Calculated properties

Crystal	Symmetry	Case	Theory	Remark	Result	expt.
NbMoN2	P-3m1	-2% uniaxial strain along [0001]	DFT-LDA	-	density of states N(E) averaged over approximately EF ± 0.2 eV 0.370 states/eV per atom; E_strain 9.926 meV atom⁻¹; σ (uniaxial, tension positive) -15.59 GPa	-
YB6	Pm-3m	on the lattice of LaB6	r²SCAN	without LO-TO splitting	maximum zone-center phonon frequency (no LO-TO splitting) 1263 1/cm	-
tetragonal P4As	I4/mmm, tetragonal	-	LAK	-	density of states N(E) averaged over approximately EF ± 0.2 eV 0.332 states/eV per atom	-
hexagonal Na3Sb	P63/mmc, hexagonal	under biaxial strain of -0.75% in the (0001) plane	GGA-PBEsol	-	direction-averaged hole mass mh (harmonic mean) 0.193 m_0; E_strain 1.070 meV atom⁻¹; mean in-plane normal stress in the tension-positive convention -0.461 GPa	-
rutile SnO2	P42/mnm	at 5 GPa	GGA-PBE	-	B0 198 GPa	SnO2 (P42/mnm) at ambient pressure: bulk modulus = 203 GPa (polycrystal, 293 K, adiabatic)
tetragonal NdSH	P4/nmm, tetragonal	-	GGA-PBE	-	Voigt–Reuss–Hill shear modulus 44.84 GPa; isotropic Young's modulus in the Voigt–Reuss–Hill (VRH) scheme 111.7 GPa; C11 147.7 GPa; C12 51.20 GPa; C13 49.78 GPa; C33 85.59 GPa	-
cubic KBi2	Fd-3m, cubic	-	GGA-PBEsol	-	E_form -0.30 eV per atom	-
monoclinic ScInAlN3	Cm, monoclinic	ordered Cm structure with 57% unlike-atom pairs	HSEsol	doubtful: it includes the strain energy of another functional's geometry	energy relative to the Cc ordering 8.555 meV atom⁻¹	-
Fe4Co3Pd	Im-3m	-	GGA-PBEsol	-	cell parameter a 5.722 Å; density ρ 8.981 g/cc; average distance from each atom to its closest neighbor 2.478 Å	-
TiSiO4	Pmn21	-	GGA-PBEsol	-	calculated bandgap energy 1.63 eV	-
BiPSeTe2	-	2D form	GGA-PBE	doubtful	electron affinity 4.48 eV	-
tetragonal MnFe2Sn	P4/mmm, tetragonal	-	rVV10	doubtful: it includes the strain energy of another functional's geometry	E_form 0.18 eV per atom	-